Computed values

1. (SF6)(F2) (R-3), (11-20) surface: r²SCAN+rVV10 E_surf 0.07 J/m²
2. orthorhombic BaIr3O6 (Cmcm): DFT-r2SCAN (remark: the magnetic order is undecided) maximum magnetic moment on an individual atom 0.16 Bohr magnetons, magnetization 0.00 T, abs((N_↑ − N_↓)/(N_↑ + N_↓)) at EF 0.00 %, energy by which FM order is favored over the best competing order 0.0 meV per magnetic atom
3. orthorhombic K4IrCuSn9 (Fmm2): r²SCAN+rVV10 E_f -0.19 eV per atom
4. orthorhombic WGaB (010) (Cmcm): DFT-r2SCAN work function 4.04 eV
5. triclinic KV15F48 (P-1): r²SCAN+U atomic volume 12.8 Å³ per atom
6. D0a Cu3Al (001): r²SCAN+rVV10 work function 4.83 eV
7. ScHfSb (P4/nmm): DFT-r2SCAN E_f -0.76 eV per atom
8. orthorhombic CdIn2SnN4 (Pmc21): DFT-r2SCAN E_f 0.01 eV per atom
9. tetragonal CuGa4As3S2 (001) (I-4m2): DFT-r2SCAN E_surf 0.39 J/m²
10. Ca2Zr3Ge4 (P21/c): DFT-PBEsol magnetic moment per atom 0.00 μ_B/atom
11. trigonal CsBa6Ti3Ru2O18 (P-3m1): r²SCAN+rVV10 density ρ 5.69 g/cc, energy above the lowest-energy combination of other phases 35 meV/atom, energy of cohesion 5.89 eV per atom, DOS at the Fermi level 0.28 per eV per atom
12. triclinic CuAl(PO4)F (P-1): DFT-r2SCAN atomic volume 10.4 Å³ per atom
13. cubic BN (F-43m), H at an interstitial site: r²SCAN, against HSE06's band edges position of the defect's donor level below E_CBM 1.77 eV, acceptor CTL w.r.t. VBM 4.03 eV, deepest defect level measured from the nearest band edge 1.77 eV, formation energy of interstitial H⁺ with the Fermi level at the valence band maximum 2.02 eV
14. orthorhombic Cs3Mn2Se4 (Cmcm): DFT-HSE06 computed VBM–CBM gap 1.39 eV
15. La2Pd12Au5 (R-3m): DFT-r2SCAN computed VBM–CBM gap 0.00 eV
16. monoclinic Pt3Rh6Se16 (001) (P2/m): r²SCAN+rVV10 E_surf 0.45 J/m²
17. tetragonal ordered Sn0.1Ge0.2Si0.7 (I-4m2): DFT-r2SCAN magnetic moment per atom 0.00 μ_B/atom
18. La15Pt44B16 (I4mm), (001) surface: DFT-r2SCAN E_surf 1.24 J/m²
19. tetragonal La2O (P4/mmm): r²SCAN+rVV10 relative area of the {001} form in the equilibrium morphology 5 %
20. ThCoGaH2 (P63/mmc): DFT-PBEsol E_f -0.57 eV per atom
21. cubic Sr3La5Al8O24 (Pm-3m): DFT-r2SCAN (remark: the magnetic order is undecided) maximum magnetic moment on an individual atom 0.13 Bohr magnetons, magnetization 0.08 T, abs((N_↑ − N_↓)/(N_↑ + N_↓)) at EF 74 %, energy by which FM order is favored over the best competing order 1 meV per magnetic atom
22. tetragonal HfTaMoTl (I4/mmm): DFT-PBEsol atomic volume 20.3 Å³ per atom
23. hexagonal HfTi2Ta2C4As (P63/mmc): DFT-PBEsol E_f -0.92 eV per atom
24. cubic Th4Ge3 (I-43d): DFT-r2SCAN magnetic moment per atom 0.00 μ_B/atom